Calculated properties

With ωB97M-V//r2SCAN+rVV10 with a CCSD(T) cluster correction, we obtain for the reaction SiH4(g) + H* → SiH3* + H2(g) (exchange with a surface group; the molecule's Si atom gives one of its own H atoms to the leaving group, and takes the surface's) at a surface Si atom that is rebonded to a step on hydrogen-terminated Si(001)-2×1 surface with SB steps in the rebonded configuration (A = 4.73 nm² per surface cell) (remark: not checked against measurements) an energy of adsorption before reaction, with negative values for bound states of -0.26 eV, an energy change on going from the separated reactants to the separated products of -0.13 eV, an energy change from separated reactants to products still adsorbed on the surface of -0.20 eV and a desorption energy of the volatile product of 0.07 eV. With rev-vdW-DF2, we obtain for hexagonal V₅P₃ (space group P6₃/mcm, #193) a mean atomic volume of 12.4 A^3/atom.